Calculated properties

At the r²SCAN with independent particles and r²SCAN's gap, where absorption reaches 1 per μm level, TiSr3O5 (I4/mcm, No. 140) (gap: own, wavelength: 589, thickness: 500) (remark: 0.34 eV above the gap) shows a photon energy at α = 1 × 10⁴ cm⁻¹ of 3.81 eV. According to r2SCAN, Sc6ReO12 (R-3) has a formation energy of -3.41 eV per atom. At the G0W0 with spin-orbit coupling level, Ga2BiTe4 (P4/nnc, No. 126) shows a calculated band gap of 1.42 eV. At the HSE06 level, AcN (P63mc) shows a calculated minimum direct energy gap of 1.56 eV. At the r²SCAN+rVV10 level, Ta2Se (P4/nmm, No. 129) shows a crystallographic density D_x of 12.94 g/cc, an energy relative to the most stable decomposition products of -4 meV/atom, a cohesion energy of 7.00 eV per atom and a N(E_F) of 0.62 per eV per atom. At the r²SCAN+rVV10 level, InZnAsSe (R3m, No. 160) shows a crystallographic density D_x of 5.44 g/cc, an energy relative to the most stable decomposition products of 49 meV/atom and a cohesion energy of 3.07 eV per atom. According to r2SCAN, Al2Se2S (Imm2, No. 44) has a bulk modulus B_0 of 32 GPa. At the r2SCAN level, Al3FeSi2 (I4cm, No. 108) shows a r2SCAN resistivity of a square wire of width 8 nm at 300 K of 71.8 μΩ cm. At the r²SCAN+rVV10 level, In2Te (R-3m, No. 166) shows a crystallographic density D_x of 6.54 g/cc, an energy relative to the most stable decomposition products of 50 meV/atom, a cohesion energy of 2.84 eV per atom and a N(E_F) of 0.37 per eV per atom. When In2Te (phase not stated) is measured, the density is 6.47 g/cm³. According to r2SCAN, AlPu3(111) surface (Pm-3m, No. 221) has a surface formation energy of 1.14 J m-2. At the r2SCAN level, CdCN2 (R-3m, No. 166) shows an optical dielectric constant calculated with r2SCAN of 4.14. According to rev-vdW-DF2, ZnPdBa2 (R3m, No. 160) has a magnetization M of 0.00 μ_B/atom. According to G0W0 from r²SCAN, Pd3Ti2 (Cmcm, No. 63) has a hot-electron lifetime at 2 eV (G0W0) of 2.24 fs, a hot-electron inelastic mean free path at 2 eV calculated with G0W0 of 0.4 nm, a hot-electron inelastic mean free path at 5 eV calculated with G0W0 of 0.8 nm, a hot-hole lifetime at 2 eV (G0W0) of 8.3 fs and a hole λ_inel (2 eV, G₀W₀) of 1.8 nm. At the Boltzmann equation in PBEsol level, Ag2Ga2Te3Se (C2) (temperature: 300) shows an average phonon thermal conductivity at 300 K from Boltzmann transport with the PBEsol functional of 1.68 W/(m·K), a PBEsol Boltzmann-transport lattice thermal conductivity κ_l along the lowest-κ direction at 300 K of 1.59 W/(m·K), a ratio of highest to lowest directional lattice thermal conductivity at 300 K from the Boltzmann transport equation with PBEsol of 1.09, a mean relative phonon linewidth at 300 K (BTE, PBEsol) of 3.20 % and a fraction of lattice thermal conductivity due to wave-like tunneling at 300 K from the Boltzmann transport equation with PBEsol of 4.59 %. At the r²SCAN+rVV10 level, Mg4CsSb2P (P4/mmm, No. 123) shows a shear modulus of 21 GPa and an elastic modulus (E) of 51 GPa. At the PBEsol level, Bi24Nb2O41 (P222) shows a shear modulus of 29 GPa and an elastic modulus (E) of 73 GPa. At the r2SCAN level, inverse Heusler AlCoFe2(100) surface shows a surface formation energy of 2.33 J m-2. At the Boltzmann equation in the hybrid HSE06+D3 level, InSe3 (P1) (remark: relaxed again to a volume 10% smaller than its try's) shows a ratio of κ_L along the most conductive direction to that along the least conductive at 300 K (Boltzmann transport, HSE06) of 4.27, a κ_C/(κ_P + κ_C) at 300 K (phonon BTE, HSE06) of 6.29 %, a HSE06-BTE average phonon linewidth normalized by frequency at 300 K of 2.38 %, a smallest principal value of the HSE06 BTE lattice thermal conductivity tensor at 300 K of 0.50 W/(m·K) and an orientation-averaged phonon thermal conductivity at 300 K calculated with the HSE06 hybrid functional of 1.14 W/(m·K). At the HSE06 level, CdSnTeO6 (P312) shows a magnetization M of 0.00 μ_B/atom. According to r2SCAN, olivine-type InLiSiO4 has a formation energy of -2.50 eV per atom. At the r²SCAN+rVV10 level, ordered SnTe0.5Se0.5(010) surface (Pm, No. 6) shows a surface formation energy of 0.38 J m-2. At the r2SCAN level, HgP(0001) surface (R-3m, No. 166) shows a surface formation energy of 0.11 J m-2. At the r²SCANh level, Zn5SeS4 (I-4) shows a static dielectric constant ε_0 of 8.4. According to HSE06, Ti4PbCa3O12 (Pm, No. 6) has a calculated minimum direct energy gap of 3.10 eV, a crystallographic density D_x of 5.15 g/cc and an energy relative to the most stable decomposition products of 22 meV/atom.